Task: estimate the r²SCAN result for a (010)-oriented film of O1 Zr2 (approximately 8 Å thick, with Ti on the outermost Zr sites).
Answer: density of states within about 0.2 eV of the Fermi level 0.407 states/eV per atom, spin polarisation near the Fermi level 30.61 % and largest spin moment on one atom 0.988 μB

Q: What does r²SCAN give for Ba2 F1 N2(010) (C2/c) (slab thickness = 4.1 Å)?
A: The density of states within about 0.2 eV of the Fermi level is 0.439 states/eV per atom.

Q: What does HSE06 give for Ge3 Hf1 Pd3 Sc2(110) (Amm2) (slab thickness = 5.5 Å)?
A: The density of states within about 0.2 eV of the Fermi level is 0.442 states/eV per atom.

Q: What does mBEEF give for Cr1 Ir1 Ti2(110) (Fm-3m) (slab thickness = 8.6 Å)?
A: The density of states within about 0.2 eV of the Fermi level is 0.749 states/eV per atom, the spin polarisation near the Fermi level is -39.50 % and the largest spin moment on one atom is 3.715 μB.

Q: What does LDA give for Ag2 Mg2 Sn2 Sr1(10-10) (R-3m) (slab thickness = 4.1 Å) (remark: doubtful)?
A: The density of states within about 0.2 eV of the Fermi level is 0.337 states/eV per atom.

Task: estimate the SCAN+rVV10 result for a (001) film of SrGe (about 10 Å thick, with Ba for the outermost Sr).
Answer: density of states within about 0.2 eV of the Fermi level 0.535 states/eV per atom

Q: What does optPBE-vdW give for Co2 Ni1 W1(100) (I-4m2) (slab thickness = 3.5 Å)?
A: The density of states within about 0.2 eV of the Fermi level is 1.734 states/eV per atom, the spin polarisation near the Fermi level is -42.45 % and the largest spin moment on one atom is 1.534 μB.

Q: What does HSE06 give for C1 Hf2 N2 Nb1(110) (I4mm) (slab thickness = 6.7 Å)?
A: The density of states within about 0.2 eV of the Fermi level is 0.197 states/eV per atom.

Q: What does vdW-DF2 give for a (110)-oriented film of In1 La1 Mg1 Sr1 (approximately 14 Å thick, with Pb on the outermost In sites)?
A: The density of states within about 0.2 eV of the Fermi level is 0.845 states/eV per atom.

Q: What does HSE06+D3(BJ) give for Se4 V1 Zr1 (P2/m)?
A: The density of states within about 0.2 eV of the Fermi level is 0.291 states/eV per atom, the spin polarisation near the Fermi level is 48.15 % and the largest spin moment on one atom is 1.741 μB.

Task: estimate the HSE06+D3(BJ) result for a 2D sheet of Ni3 Rh1 Se8 (P-3m1) (2-layer slab).
Answer: density of states within about 0.2 eV of the Fermi level 0.210 states/eV per atom

Task: estimate the GGA-PBEsol result for Ag5 Mg4 Zr1(110) (P4/mmm) (slab thickness = 4.5 Å).
Answer: density of states within about 0.2 eV of the Fermi level 0.764 states/eV per atom

Q: What does r²SCAN give for Au1 In1 Zr1(11-20) (P6_3/mmc) (slab thickness = 7.2 Å)?
A: The density of states within about 0.2 eV of the Fermi level is 0.900 states/eV per atom.

Q: What does HSE12s give for Ag3 Pt2(10-11) (R-3m) (slab thickness = 9.6 Å)?
A: The density of states within about 0.2 eV of the Fermi level is 0.344 states/eV per atom.

Q: What does r²SCAN give for Ag1 Ca2 In1(110) (Pmma) (slab thickness = 9.1 Å)?
A: The density of states within about 0.2 eV of the Fermi level is 0.690 states/eV per atom.

Q: What does r²SCAN+rVV10 give for Co2 Ga4 Ir1 Ni1(10-10) (R-3m) (slab thickness = 4.7 Å)?
A: The density of states within about 0.2 eV of the Fermi level is 0.445 states/eV per atom, the spin polarisation near the Fermi level is -18.12 % and the largest spin moment on one atom is 1.825 μB.

Q: What does GGA-PBEsol give for the (11-20) surface of AgCuZn2 (R-3m) (8.2 Å film) (remark: doubtful)?
A: The density of states within about 0.2 eV of the Fermi level is 0.302 states/eV per atom.

Task: estimate the r²SCAN result for As1 S2 Y3(11-20) (P-3m1) (slab thickness = 9.8 Å).
Answer: density of states within about 0.2 eV of the Fermi level 0.543 states/eV per atom

Q: What does r²SCAN+rVV10 give for Fe1 O2 Pt1(11-20) (R-3m) (slab thickness = 8.3 Å)?
A: The density of states within about 0.2 eV of the Fermi level is 0.506 states/eV per atom, the spin polarisation near the Fermi level is 16.62 % and the largest spin moment on one atom is 3.941 μB.

Task: estimate the HSE06 result for a (101)-oriented film of Mg3 Zr4 (approx. thickness: 9 Å, orientation: {771} (parent cubic basis), substitution: In for outermost Mg).
Answer: density of states within about 0.2 eV of the Fermi level 0.696 states/eV per atom

Task: estimate the MS-B86bl result for the (10-10) surface of Ag2CrO2 (P-3m1) (5.0 Å film).
Answer: density of states within about 0.2 eV of the Fermi level 0.304 states/eV per atom, spin polarisation near the Fermi level 70.91 % and largest spin moment on one atom 2.656 μB

Task: estimate the vdW-DF-C09 result for a (110)-oriented film of Al2 Fe1 Mn1 (approximately 8 Å thick, with In on the outermost Al sites).
Answer: density of states within about 0.2 eV of the Fermi level 0.710 states/eV per atom, spin polarisation near the Fermi level -17.85 % and largest spin moment on one atom 2.728 μB

Task: estimate the GGA-PBEsol result for In1 Mg5 Rh4(110) (P4/mmm) (slab thickness = 6.6 Å) (remark: doubtful).
Answer: density of states within about 0.2 eV of the Fermi level 0.757 states/eV per atom

Task: estimate the GGA-PBEsol result for Cu6 Ni1 Pt1 (C2/m).
Answer: density of states within about 0.2 eV of the Fermi level 0.421 states/eV per atom, shear modulus (Hill average) 61.02 GPa, Young's modulus (Hill average) 165.4 GPa, Poisson's ratio (Hill average) 0.355, longitudinal speed of sound in a polycrystal 4.915 km/s and transverse speed of sound in a polycrystal 2.329 km/s